Calculated properties

According to one-shot HSE06 on r2SCAN+rVV10 orbitals and geometries, a slab model of the tetragonal ZrO2 (101) surface (P42/nmc, free-standing, 6 cation layers) (hkl for a 3.6 × 3.6 × 5.2 Å cell, adsorbate-free, 2 Zr → Lu substitution + 1 O vacancy per 45 Å² cell, Lu in cation layer 1 from the surface) (remark: not checked against measurements) has a Lu dopant solution energy vs. bixbyite Lu2O3 taken in and monoclinic ZrO2 expelled of -0.466 eV per Lu.
According to r2SCAN+rVV10, the 6-cation-layer unsupported (101) slab of anatase TiO2 (space group I41/amd) (2×1 cell with bare faces: 2 Lu substituted for Ti, 1 V_O, 39 Å² cell, dopant layer = 2nd cation layer from the surface) (remark: not checked against measurements) has a solution energy (taking up bixbyite Lu2O3 and giving off rutile TiO2) of 1.036 eV per Lu and a change in E_vac(dopant side) − E_vac(far side) due to doping of -0.34 eV.
At the PBEsol on r2SCAN+rVV10 geometries level, a free-standing Hf0.5Zr0.5O2 slab (parent phase: monoclinic P21/c, orientation: (-111), cation layers: 6) (Hf/Zr alternating plane by plane, clean surfaces, 2 substitutional Lu at Hf sites with 1 O vacancy in a 44 Å² lateral cell, dopants in the surface cation layer) (remark: not checked against measurements) shows a Lu dopant solution energy vs. bixbyite Lu2O3 taken in and monoclinic HfO2 expelled of -0.127 eV per Lu and a change in E_vac(dopant side) − E_vac(far side) due to doping of -0.85 eV.